- intermetallic BaSrPt (I4mm), on the lattice of BaSrCu: r²SCAN (remark: doubtful) resistivity from phonons at 300 K (in the basal plane) 81.93 μΩ cm, resistivity from phonons at 300 K (along c) 42.02 μΩ cm, electron-phonon coupling constant λ 0.391, electrons' mean free path at 300 K 9.905 nm
- ScZr4TiSi4 (scandium zirconium titanium silicide) (P4/m): r²SCAN resistivity from phonons at 300 K (in the basal plane) 95.92 μΩ cm, resistivity from phonons at 300 K (along c) 67.28 μΩ cm, electron-phonon coupling constant λ 0.451, electrons' mean free path at 300 K 2.805 nm